| crystal | space group | system | theory | remark | result |
|---|---|---|---|---|---|
| PF2 adsorbed on the Ru(0001) surface | - | - | RPBE//rev-vdW-DF2 | the same calculation in rev-vdW-DF2 missed its lab check | reaction energy to form it from the gases HF, PH3 and H2 -2.04 eV |
| wurtzite gallium nitride | P6_3mc | Fe interstitial, charge +1, spin 3/2, about C3v symmetry, nucleus: Ga with 4 N at 1.94 to 1.95 Å, 4.04 Å from the atom with the most spin, mean of 3 alike | HSE06 | the isotropic part lacks core polarization | isotropic hyperfine parameter a(⁶⁹Ga) 30.3 MHz; b(⁶⁹Ga) (axial hf term, A∥ = a + 2b) 1.48 MHz |
| a-Si3N4 surface at coverages of 4.3 nm⁻² for NH2 and 4.3 nm⁻² for NH | - | F atom (bonded to Si of the surface; the lower in binding energy of 2 such) of reacted F2 (split into 2 × F (on Si)), adsorbate coverage of 0.86 per nm² | PBEsol ΔSCF on r²SCAN+rVV10 geometries | its lab check passed, but had no case like this; one small patch, and a learned potential made the glass; the surface is metastable, as it has a lower form; other products may be lower | binding energy E_b of the fluorine 1s level with respect to the vacuum level of the surface without adsorbates (calibrated to one measured line) 689.57 eV |
| SiH2I on the Si-terminated IrSi(011) surface (axes b < a < c) | - | - | optB88-vdW//rev-vdW-DF2 | the same calculation in rev-vdW-DF2 missed its lab check; some starts fell apart, so it may be short-lived | reaction energy to form it from the gases SiH4, HI and H2 -2.45 eV |
| In-Ga-Zn oxide (amorphous, 4:1:1 metal atomic ratio) | - | Zn atom (bonded to 4 O; 3.46 Å from the defect) at an O vacancy (charge 0; the missing O was bonded to 1 In, 1 Ga and 2 Zn; nearest metals Ga at 1.6 Å, In at 1.7 Å, Zn at 2.4 Å, Zn at 2.5 Å and Zn at 3.5 Å) | r2SCAN | such values missed their lab check; a learned potential made the glass | ⁶⁷Zn C_Q -28.7 MHz; η_Q 0.69 |
| ZnInGaO4 (indium gallium zinc oxide) | R3m | substitutional P impurity at the O site, ordered structure, O site coordinated by 3 Ga and 1 Zn, +1 charge state, P relaxed off-center, electron-phonon scattering neglected, defect concentration 1×10²⁰ cm⁻³ | PBEsol (partly with r²SCAN force constants) + T-matrix and Boltzmann transport | the same calculation in r2SCAN missed its lab check on dopants that give free carriers; the defect's scattering is probably a little low; the real, disordered material conducts heat much less well | mean defect-induced phonon scattering rate at 0.5 THz 0.050 ns⁻¹; mean defect-induced phonon scattering rate at 1 THz 1.0 ns⁻¹; mean defect-induced phonon scattering rate at 1.5 THz 7.7 ns⁻¹; mean defect-induced phonon scattering rate at 2 THz 60 ns⁻¹; mean defect-induced phonon scattering rate at 3 THz 67 ns⁻¹; mean defect-induced phonon scattering rate at 4 THz 110 ns⁻¹ |
| CHCHCH adsorbed on the Ni(111) surface | - | - | optB88-vdW//rev-vdW-DF2 | the same calculation in rev-vdW-DF2 missed its lab check | formation energy with CH4(g) and H2(g) as reference states 3.05 eV |
| gaseous GeCl2Br2 | - | name: dibromodichlorogermane | ωB97M-V without VV10//ωB97X-D3(BJ) | - | permanent electric dipole moment 0.41 D |
| MoO(OH)* → MoO* + OH* on Mo(321) | - | - | rev-vdW-DF2 | this method missed its lab check | transition-state energy relative to the adsorbed reactant 0.59 eV |
| vacant Si site on the Si-terminated (101) facet of NiSi (structure type MnP) | - | outermost atoms shifted to the lowest-energy configuration found without enlarging the as-cut cell | RPBE | the same calculation in r2SCAN missed its lab check on pure metals' adatoms; a lower path may exist; this form of the face wouldn't be stable in equilibrium | migration energy perpendicular to [010] 1.55 eV; ΔE_f + ΔE_m for diffusive transport perpendicular to [010], stoichiometric crystal at 300 °C 2.05 eV |
| amorphous Al2O3 with 7.2 OH per nm² | - | reaction OH* + BuCCH → C6H9* + H2O (BuCCH = 1-hexyne), 1.11 nm² cell | rev-vdW-DF2//r²SCAN+rVV10 | r2SCAN+rVV10 missed its lab check on barriers; includes a surface proton's move; one patch of a glass that a learned potential made; the slab has a lower form | ΔE‡ (from the adsorbed state) 1.23 eV |
| gaseous WO(OH)⁺ | - | triplet, cation of: hydroxooxotungsten | PBE0-D3(BJ)//ωB97X-D3(BJ) | the singlet is spin-contaminated, so the true gap is probably about twice this | ΔE(triplet → singlet) excluding zero-point energy 0.25 eV |
| SiO2(101) (α-cristobalite, single SiOH: 4.9 nm⁻²) | - | N atom (in C12H31MoN4; bonded to H, C and Mo; accepting an H bond from O) of the adsorbed product of the step O-H* + Mo(NtBu)2(NMe2)2 → O-Mo(NtBu)(NHtBu)(NMe2)2*, adsorbate coverage of 0.61 per nm² | r²SCAN ΔSCF on r²SCAN+rVV10 geometries | its lab check passed, but had no case like this; the product may have lower forms | binding energy E_b of the nitrogen 1s level with respect to the vacuum level of the surface without adsorbates (calibrated to one measured line) 403.02 eV |
| gaseous Al(EtCp)Cl2 | - | at 10 Pa with 100 Pa N2 as the bath gas | unimolecular rate theory on r²SCAN-D4//PBE0-D3(BJ) | the same calculation in ωB97M-V missed its lab check on main-group rates | common logarithm of the upper bound to the total one-step unimolecular thermal decomposition rate in s⁻¹ at 100 °C -11.0; common logarithm of the upper bound to the total one-step unimolecular thermal decomposition rate in s⁻¹ at 200 °C -5.8; common logarithm of the upper bound to the total one-step unimolecular thermal decomposition rate in s⁻¹ at 300 °C -2.5; common logarithm of the upper bound to the total one-step unimolecular thermal decomposition rate in s⁻¹ at 400 °C -0.1; temperature at which the upper bound on the total single-step unimolecular decomposition rate constant reaches 0.01 s⁻¹ 320 °C |
| loss of one H atom from adsorbed CH3CH2CH to the Ir(211) surface, leaving CH3CH2C* and H* | - | - | RPBE//rev-vdW-DF2 | not checked against measurements | reaction energy for separately adsorbed reactants and products -0.48 eV |
| monoclinic ZrO2 | P21/c | N on O's site next to interstitial H, charge -1, spin 1/2, on the O site with 3 Zr at a mean 2.09 Å, about C1 symmetry, nucleus: Zr with 7 O at 2.03 to 2.30 Å, 3.97 Å from the atom with the most spin | DD-PBE0 on HSE06 geometries | hardly checked against measurements for such a metal; this charge is never the stable one; much of the isotropic part may be the PAW potential's error; the isotropic part is numerically unsure by about 3 MHz; the orbital term is left out, and may be large; the isotropic part lacks core polarization | ⁹¹Zr isotropic hyperfine coupling constant 5.18 MHz |
| the second intermediate in the aqueous cleavage of the Ge-O bond of GeH2(SiH3)-OH (a cluster model of SiGe) by HF2⁻ | - | 3 further explicit waters, etchant at 1 mol/L, associative path; at this point: adduct | B3LYP-D4/C-PCM | - | length of the Ge–O bond to the leaving group 2.375 Å; Ge–F bond distance (new bond) 1.890 Å; angle of the new bond relative to the bond to the leaving group 175 degrees |
| amorphous InZnO_x (In/Zn = 1/5) | - | O atom (neighbours Zn at 1.94 Å (which has 4 O), Zn at 1.95 Å (4 O), Zn at 1.97 Å (3 O), Zn at 2.01 Å (3 O); 2.65 Å from the defect) at an O vacancy (charge 0; the missing O was bonded to 4 Zn; nearest metals Zn at 1.5 Å, Zn at 1.8 Å, Zn at 2.0 Å, Zn at 2.4 Å and Zn at 3.2 Å) | LAK on r²SCAN geometries | such values missed their lab check; a learned potential made the glass | ¹⁷O QCC (C_Q) 2.06 MHz; η_Q 0.77 |
| aqueous-phase hydrolysis of the Ge-S linkage by water in the GeH2(OH)-SGeH3 cluster representing GeS2 | - | model with 3 extra explicit waters, reacting associatively in pure water | r²SCAN-D4/SMD//B3LYP-D4 | this method missed its lab check; the change with temperature is unreliable; rough, as its top isn't a saddle | per-bond log10 TST rate (rate in s⁻¹) in water alone at T = 80 °C -1.3; per-bond log10 TST rate (rate in s⁻¹) in water alone at T = 160 °C -0.3 |
| gas-phase ion-pair formation e⁻ + MoCpH(CO)3 → MoCp(CO)3⁺ + H⁻ + e⁻ | - | - | ωB97M-V//ωB97X-D3(BJ) | not checked against measurements; far from the other functionals | thermochemical threshold E_th(0 K) 9.22 eV |
| reaction Co(CO)* → Co* + CO* on Si-terminated CoSi2(111) precovered with 16.1 Si per nm² | - | periodic surface cell of 1.12 square nanometres | r²SCAN+rVV10//rev-vdW-DF2 | this method puts whole depositions too far uphill | reaction energy for separately adsorbed reactants and products 1.85 eV |
| interfacial S at coincident Ir(111)/Ti(0001) | - | area per solute 1.02 nm², surface cell ratio 16:13, relative rotation 13.9°, residual Ti strain 2.7% / 2.7% | r2SCAN | not checked against measurements; an idealized interface, with no sites tried inside the Ti; the interface's composition is only metastable; a lower structure may exist; a lower, rearranged form isn't counted; the conductor would break within itself first | ΔE_seg^s, bulk Ir substitutional site → Ir fracture surface (negative if segregation is favored) -5.02 eV |
| P–O scission by OH⁻(aq) in PO(OH)2-OSi(OH)3 (PSG cluster model) | - | with 3 extra water molecules treated explicitly, 1 mol L⁻¹ etchant, direct pathway involving no adduct | ωB97M-V/SMD//B3LYP-D4 | this method missed its lab check | complexation free energy at 25 °C (reactant complex minus separated reactants) -94.6 kJ mol⁻¹; Gibbs energy of the transition state relative to the separated reactants (P-O forms, P-O breaks and H transfer, 25 °C) 31.2 kJ/mol; ΔG_PC relative to isolated reactants (T = 25 °C) -91.3 kJ mol⁻¹ |
| zinc-blende-type AlN alloyed with Zn and Mo at cation fractions of 12.5% and 4.17%, respectively | - | σ = 0, single SQS configuration, Al40Zn6Mo2N48 | HSE06 on r²SCAN+rVV10 geometries | not checked against measurements | ΔE_VBM with respect to the wurtzite phase (aligned at anion sites) 0.05 eV; LUMO level relative to the wurtzite phase's LUMO, aligned at the anions -0.04 eV |
| ZrN (zirconium nitride) | Fm-3m | freestanding [111]-oriented nanowire, 0.62 nm in diameter,, 20 atoms per unit cell, composition Zr10N10 | r2SCAN | - | fraction of bulk bonds broken in the ideal cut (bond cutoff 2.75 Å) 37 %; ratio of undercoordinated to total atoms N_uc/N_tot for the ideal bulk truncation 80 % |
| SiBr_ads + H_ads -> HBr_ads + Si_ads on NbSi2(10-12) (Si-terminated) | - | - | harmonic transition-state theory on optB88-vdW//rev-vdW-DF2 | the same calculation in rev-vdW-DF2 missed its lab check on barriers; the saddle has no imaginary mode on a rigid slab | log10 of the forward rate constant in s⁻¹ at 200 °C, per site at unit coverages -6.9; log10 of the forward rate constant in s⁻¹ at 300 °C, per site at unit coverages -3.4; log10 of the forward rate constant in s⁻¹ at 400 °C, per site at unit coverages -0.9; log10 of the reverse rate coefficient in s⁻¹ per surface site at 300 °C, for unit coverages of the reacting species 8.7 |
| polar orthorhombic (Pca21) ZrO2 with Sr on 3.12% of the cation sites and compensating vacancies on 1.56% of the O sites | - | (001) layer under equibiaxial strain of -2%, one Zr31SrO63 special quasi-random cell, domain-wall-free polarization reversal through the tetragonal phase | r²SCAN+rVV10 | not checked against measurements | ferroelectric switching barrier 40.7 meV per formula unit; energy of the switched state relative to the initial state, with the dopant sites unchanged 32.6 meV per formula unit; P_s = ΔP/2 along the c axis 52.7 μC cm⁻² |
| a-Ta2O5 slab with 4.7 surface OH per nm² | - | reaction O-H* + MoOCl4 → O-MoOCl3* + HCl, 1.27 nm² surface unit cell, gas-phase pressure of 10 Pa | transition-state theory on rev-vdW-DF2//r²SCAN+rVV10 | this method missed its lab check on sticking probabilities; a lower path may exist; a proton moves first, over the path's highest saddle; includes a surface proton's move; one patch of a glass that a learned potential made; other bonds change too; the slab has a lower form | Arrhenius activation energy of the reaction from the adsorbed state at 250 °C 0.19 eV; log k (base 10, k in s⁻¹) for the surface reaction from the adsorbed state at 250 °C 10.8 |
| reaction of F⁻ with the Si(SiH3)3–Cl cluster model of halogen-etched Si that breaks the Si–Cl bond in water | - | 2 additional explicit H₂O, etchant at 1 mol L⁻¹, associative reaction path | LC-ωPBE-D3(BJ)/SMD//B3LYP-D4 | this method missed its lab check; the change with temperature is unreliable; rough, as its top isn't a saddle | log10 k (Eyring, per bond, k in s⁻¹, 80 °C, 1 M etchant) 6.7 |
| unimolecular gas-phase decomposition of CH3CHF to CHF + CH3 | - | parent molecule: 1-fluoroethyl radical | CCSD(T)//ωB97X-D3(BJ) | not checked against measurements | dissociation energy at 0 K 3.69 eV |
| NiAl (nickel monoaluminide) | Pm-3m | Cl interstitial, HCl and H2 partial pressures of 1 bar each, compound formation neglected | r2SCAN | not checked against measurements; the small cell strains the interstitial, raising its energy | log₁₀ solubility of Cl (Cl/host atomic ratio) at 100 °C -95.7; log₁₀ solubility of Cl (Cl/host atomic ratio) at 400 °C -55.1; log₁₀ solubility of Cl (Cl/host atomic ratio) at 800 °C -36.2 |
| gas-phase ion-pair formation e⁻ + TiCpH3 → TiCpH2⁺ (rearranged) + H⁻ + e⁻ | - | - | PBE0-D3(BJ)//ωB97X-D3(BJ) | not checked against measurements | thermochemical threshold E_th(0 K) 7.91 eV |